intermetallic ScRu$_{3}$Al$_{2}$(010) (No. 65) | r2SCAN (remark: on (010), next to Ru and Sc) | dissociation barrier of adsorbed N$_{2}$ (r2SCAN) 1.25 eV | r2SCAN saddle-point energy for N$_{2}$ dissociation -0.28 eV